{"formula": "Mg3TeSe2", "sg": "#71", "case": "under biaxial strain of -2% in the (010) plane", "xc": "DFT-r2SCAN", "electron band mass [m_0]": 0.28}